First-principles data

Q: What does r2SCAN with semicore states give for an In atom (bonded to 5 O at 2.03 to 2.32 Å) in amorphous InGaZnO4 of low density (4.75 g/cm³) (defect-free, quenched sample 4) (remark: such values missed their lab check, which had only other elements; a learned potential made the glass)?
A: The ¹¹⁵In NMR quadrupolar coupling parameter C_Q is 316 MHz.

Task: estimate the rev-vdW-DF2//r2SCAN+rVV10 result for the ligand transfer Cl* + Hacac → acac* + HCl, which hands acac to a top Cu atom (originally bonded to 3 Cl) on CuCl(110) (1.60 nm² cell) (remark: r2SCAN+rVV10 missed its lab check on barriers; a lower path may exist; the product has a lower form; the whole slab distorted, so it may not be the real surface).
Answer: overall activation energy with desorption included, taken as the largest climb from any state to a later one 1.80 eV